Crystal & Space group & Case & Theory & Remark & Hole conductivity effective mass (directional harmonic mean) [m_0] \\
\hline
ordered Cs$_{1.5}$Rb$_{0.5}$KSb & P3m1 & - & DFT-r2SCAN & doubtful & 1.374 \\
CsKSiF$_{2}$Br$_{2}$Cl$_{2}$ & F222 & - & MVS & doubtful & 1.687 \\
Mo2O2ICl7 & P1 & - & rev-vdW-DF2 & doubtful & 2.226 \\
In$_{6}$Te$_{2}$SeS$_{12}$ & I4/m & - & LMBJ & - & 2.530 \\
Bi8S9O3 & P1 & - & DFT-PBEsol & - & 0.832 \\
Hf2S3Se & Pm & sheet, 2 layers & rVV10 & - & 0.238 \\
ordered Sn$_{0.125}$Ge$_{0.875}$Se & Cm & - & DFT (LDA) & doubtful & 1.443 \\
ZrSHCl & R3m & sheet, 2 layers & mBEEF & - & 0.643 \\